{"compound": "SnGeSeTe", "system": "sheet, -1.6% uniaxial strain along a shortest lattice vector", "method": "LDA", "remark": "doubtful", "electron affinity [eV]": 3.69}
{"compound": "CoI2", "system": "sheet", "method": "rSCAN", "remark": "doubtful", "electron affinity [eV]": 5.00}
{"compound": "Na2GaAlO4", "space_group": "Pc", "method": "r²SCAN", "average electron effective mass [m0]": 0.41}
{"compound": "Ti5Al2C3", "space_group": "R-3m", "method": "GGA-PBEsol", "atomic volume [A^3/atom]": 12.9}
{"compound": "Al4AsN3", "space_group": "P-43m", "method": "GGA-PBEsol", "ΔE_f [eV per atom]": -0.85}
{"compound": "Co2Cu", "space_group": "P-3m1", "method": "PET-OMat-S (machine-learned potential)", "remark": "without LO-TO splitting", "highest phonon wavenumber at q = 0 (without LO–TO splitting) [cm⁻¹]": 284}
{"compound": "FePtNi2", "space_group": "R-3m", "method": "SevenNet-l3i5 (machine-learned potential)", "min. optical phonon freq. at Γ (imag. as negative) [cm⁻¹]": 76.62}
{"compound": "GeSi5N8", "space_group": "Pm", "system": "-0.8% biaxial strain in the (001) plane", "method": "GGA-PBE", "atomic volume [A^3/atom]": 10.8}